Simulation summary

According to HSE06 + SOC, electrons in hafnium platinum aluminum antimonide (Hf₂Pt₂AlSb) (I-42d) has a thermoelectric power (TEP) at 600 K with doping of 1e+18 per cubic centimetre of -627 μV/K, a thermoelectric power (TEP) at 600 K with doping of 1e+19 per cubic centimetre of -430 μV/K, a thermoelectric power (TEP) at 600 K with doping of 1e+20 per cubic centimetre of -247 μV/K and a thermoelectric power (TEP) at 600 K with doping of 1e+21 per cubic centimetre of -96 μV/K.
At the HSE06 + SOC level, holes in hexagonal Ga2S3 (P61) shows a thermoelectric power (TEP) at 600 K with doping of 1e+18 per cubic centimetre of 690 μV/K, a thermoelectric power (TEP) at 600 K with doping of 1e+19 per cubic centimetre of 492 μV/K, a thermoelectric power (TEP) at 600 K with doping of 1e+20 per cubic centimetre of 296 μV/K and a thermoelectric power (TEP) at 600 K with doping of 1e+21 per cubic centimetre of 109 μV/K.
At the r2SCAN + SOC level, holes in beta-Sr₂GeN₂ (remark: The undoped crystal's own electrons and holes change the coefficient by 10 μV/K or more up to 10²⁰ per cm³ at 300 K, up to 10²⁰ at 600 K and up to 10²⁰ at 900 K, and the second set's often at heavier doping and lower temperature too. Those values, of which some even have their sign reversed, hang on the overlap, and on giving electrons and holes the same relaxation time. r2SCAN can close a real gap. HSE06 gives these bands a gap of 0.01 eV) shows a thermoelectric power (TEP) at 600 K with doping of 1e+18 per cubic centimetre of -19 μV/K, a thermoelectric power (TEP) at 600 K with doping of 1e+19 per cubic centimetre of -15 μV/K, a thermoelectric power (TEP) at 600 K with doping of 1e+20 per cubic centimetre of 24 μV/K and a thermoelectric power (TEP) at 600 K with doping of 1e+21 per cubic centimetre of 41 μV/K.
According to HSE06 + SOC, electrons in SnGe₂F₆ (C2/c) has a thermoelectric power (TEP) at 600 K with doping of 1e+18 per cubic centimetre of -652 μV/K, a thermoelectric power (TEP) at 600 K with doping of 1e+19 per cubic centimetre of -454 μV/K, a thermoelectric power (TEP) at 600 K with doping of 1e+20 per cubic centimetre of -261 μV/K and a thermoelectric power (TEP) at 600 K with doping of 1e+21 per cubic centimetre of -99 μV/K.
According to r2SCAN + SOC, electrons in strontium indium tantalum oxide (Sr₂InTaO₆) (I4/m) has a thermoelectric power (TEP) at 600 K with doping of 1e+18 per cubic centimetre of -635 μV/K, a thermoelectric power (TEP) at 600 K with doping of 1e+19 per cubic centimetre of -437 μV/K, a thermoelectric power (TEP) at 600 K with doping of 1e+20 per cubic centimetre of -250 μV/K and a thermoelectric power (TEP) at 600 K with doping of 1e+21 per cubic centimetre of -114 μV/K.
According to HSE06 + SOC, holes in LaYO₂Te (I4mm) has a thermoelectric power (TEP) at 600 K with doping of 1e+18 per cubic centimetre of 722 μV/K, a thermoelectric power (TEP) at 600 K with doping of 1e+19 per cubic centimetre of 524 μV/K, a thermoelectric power (TEP) at 600 K with doping of 1e+20 per cubic centimetre of 326 μV/K and a thermoelectric power (TEP) at 600 K with doping of 1e+21 per cubic centimetre of 137 μV/K.
According to r2SCAN + SOC, holes in gray As (R-3m) (remark: The undoped crystal's own electrons and holes change the coefficient by 10 μV/K or more up to 10²⁰ per cm³ at 300 K, up to 10²¹ at 600 K and up to 10²¹ at 900 K, and the second set's often at heavier doping and lower temperature too. Those values hang on the overlap, and on giving electrons and holes the same relaxation time. r2SCAN can close a real gap. HSE06 gives these bands no gap) has a thermoelectric power (TEP) at 600 K with doping of 1e+18 per cubic centimetre of 18 μV/K, a thermoelectric power (TEP) at 600 K with doping of 1e+19 per cubic centimetre of 18 μV/K, a thermoelectric power (TEP) at 600 K with doping of 1e+20 per cubic centimetre of 19 μV/K and a thermoelectric power (TEP) at 600 K with doping of 1e+21 per cubic centimetre of 21 μV/K.
At the r2SCAN + SOC level, electrons in Ag₂HgGeTe₂S₂ (C2) (remark: The undoped crystal's own electrons and holes change the coefficient by 10 μV/K or more up to 10¹⁸ per cm³ at 600 K and up to 10¹⁹ at 900 K, and the second set's often at heavier doping and lower temperature too. Those values hang on the gap, and on giving electrons and holes the same relaxation time. r2SCAN usually makes a gap too narrow. HSE06 gives these bands a gap of 0.75 eV) shows a thermoelectric power (TEP) at 600 K with doping of 1e+18 per cubic centimetre of -255 μV/K, a thermoelectric power (TEP) at 600 K with doping of 1e+19 per cubic centimetre of -148 μV/K and a thermoelectric power (TEP) at 600 K with doping of 1e+20 per cubic centimetre of -99 μV/K.
At the HSE06 + SOC level, holes in barium zinc chromium oxide (BaZnCr₂O₈) (R-3) shows a thermoelectric power (TEP) at 600 K with doping of 1e+18 per cubic centimetre of 828 μV/K, a thermoelectric power (TEP) at 600 K with doping of 1e+19 per cubic centimetre of 629 μV/K, a thermoelectric power (TEP) at 600 K with doping of 1e+20 per cubic centimetre of 431 μV/K and a thermoelectric power (TEP) at 600 K with doping of 1e+21 per cubic centimetre of 231 μV/K.
According to r2SCAN + SOC, electrons in As₂Se₂S (R-3m) (remark: The undoped crystal's own electrons and holes change the coefficient by 10 μV/K or more up to 10¹⁸ per cm³ at 600 K and up to 10¹⁹ at 900 K, and the second set's often at heavier doping and lower temperature too. Those values hang on the gap, and on giving electrons and holes the same relaxation time. r2SCAN usually makes a gap too narrow. HSE06 gives these bands a gap of 0.80 eV) has a thermoelectric power (TEP) at 600 K with doping of 1e+18 per cubic centimetre of -478 μV/K, a thermoelectric power (TEP) at 600 K with doping of 1e+19 per cubic centimetre of -313 μV/K, a thermoelectric power (TEP) at 600 K with doping of 1e+20 per cubic centimetre of -168 μV/K and a thermoelectric power (TEP) at 600 K with doping of 1e+21 per cubic centimetre of -76 μV/K.
At the hybrid DFT (HSE06) level, holes in Dy₂O₂(SO₄) (C2/c) shows a thermoelectric power (TEP) at 600 K with doping of 1e+18 per cubic centimetre of 826 μV/K, a thermoelectric power (TEP) at 600 K with doping of 1e+19 per cubic centimetre of 628 μV/K, a thermoelectric power (TEP) at 600 K with doping of 1e+20 per cubic centimetre of 429 μV/K and a thermoelectric power (TEP) at 600 K with doping of 1e+21 per cubic centimetre of 230 μV/K.
According to r2SCAN + SOC, holes in 2H-MoS₂ (remark: The undoped crystal's own electrons and holes change the coefficient by 10 μV/K or more up to 10¹⁸ per cm³ at 900 K, and the second set's often at heavier doping and lower temperature too. Those values hang on the gap, and on giving electrons and holes the same relaxation time. r2SCAN usually makes a gap too narrow. HSE06 gives these bands a gap of 1.42 eV) has a thermoelectric power (TEP) at 600 K with doping of 1e+18 per cubic centimetre of 548 μV/K, a thermoelectric power (TEP) at 600 K with doping of 1e+19 per cubic centimetre of 352 μV/K, a thermoelectric power (TEP) at 600 K with doping of 1e+20 per cubic centimetre of 170 μV/K and a thermoelectric power (TEP) at 600 K with doping of 1e+21 per cubic centimetre of 47 μV/K.